First-principles data

Compound & Symmetry & Case & Method & Remark & Result \\
\hline
Co$_2$NiGa & P4/mmm & - & LDA & - & D(E) averaged from about 0.2 eV below to about 0.2 eV above E$_F$ 1.365 states/eV per atom; mean magnitude of the group velocity on the Fermi surface 1.688 10⁵ m/s; spin polarisation near the Fermi level -66.31 %; max. atomic spin moment m$_s$ 1.201 μ_B \\
Zr4C2NO & R-3m & - & PBEsol & - & mean atomic volume 12.3 Å³/atom \\
CsNa$_2$TaSe$_3$O & Cm & P = 3 GPa & evGW0@r2SCAN & - & calculated band-gap energy 4.72 eV \\
PdPbF6 & R-3m & - & vdW-DF-C09 & - & calculated direct band gap 1.524 eV \\
AuGaO2 & P63/mmc & - & HSE06 & doubtful: differences from other cells or methods may come from unequal k-meshes, smearings or other settings & calculated direct band gap 2.765 eV \\
Ti2Cu3Ag3 & Pmm2 & +1.2% biaxial strain in the (001) plane & LDA & - & calculated band-gap energy 0.00 eV \\
Cr$_3$Ge & Fm$\bar{3}$m & - & r2SCAN+SOC & - & D(E) averaged from about 0.2 eV below to about 0.2 eV above E$_F$ 0.668 states/eV per atom; max. atomic spin moment m$_s$ 2.290 μ_B; maximum magnitude of the site-projected orbital moment 0.014 μ_B \\
CeSc$_2$In$_3$ & P4/mmm & at the lattice parameters of CeY$_2$In$_3$ & PBEsol & - & net magnetization 0.09 μB per atom \\
La$_5$P$_4$Sb & C2/m & - & PET-OMat-S (machine-learned potential) & - & incompressibility 65 GPa \\
Sc$_2$HfPd & P4/mmm & - & PBEsol & - & enthalpy of formation -0.41 eV per atom \\
Nd$_2$MnRePb$_2$ & P$\bar{4}$m2 & - & PET-OMat-S (machine-learned potential) & - & polycrystalline shear modulus in the Voigt-Reuss-Hill approximation 20.43 GPa; Hill Young's modulus E$_H$ 55.68 GPa; elastic modulus C$_{11}$ 108.0 GPa; elastic modulus C$_{12}$ 43.60 GPa; elastic modulus C$_{13}$ 48.13 GPa; elastic modulus C$_{33}$ 112.4 GPa \\
ordered Sb₂S₀.₅Se₀.₅Te₂ & - & freestanding sheet, uniaxially strained by +2% along a shortest lattice vector & r²SCAN & - & cell length a 4.257 Å; b 7.220 Å; average distance from each atom to its closest neighbor 2.880 Å; out-of-plane distance between the outermost atoms 7.266 Å; min. Te–1NN distance 2.935 Å; maximum distance from Te to its first-shell neighbors 3.299 Å \\